Computed values

SnNb₂O₅ (No. 7)
functional: r2SCAN+rVV10
crystal density: 5.72 g cm⁻³
decomposition energy (negative if stable): 55 meV/atom
cohesive energy per atom: 6.42 eV/atom
DOS at EF: 0.07 per eV per atom